DFT results

According to r2SCAN on HSE06 geometries, the complex formed by a substitutional Mg impurity at the Hf site and a H interstitial (Mg_Hf–H_i) in hafnia (HfO2) (Pca21, No. 29) (charge 0, spin 1/2, about C1 symmetry, nucleus: O with 3 Hf at 2.02 to 2.21 Å, 2.6 Å from the atom with the most spin) (remark: this charge is never the stable one; the electron may be partly the host's own; in a test radical the isotropic part was over 25% off the all-electron value) has a ¹⁷O hyperfine coupling (Axx + Ayy + Azz)/3 of -16.7 MHz and an A_dip(¹⁷O) (A∥ = A_iso + 2A_dip) of -14.4 MHz.